compound	symmetry	method	average distance from Te to its 4 nearest neighbors [Å]	average distance from Se to its 4 nearest neighbors [Å]
ordered MgTe₀.₂₅Se₀.₇₅	#8	DFT (PBEsol)	2.737	2.590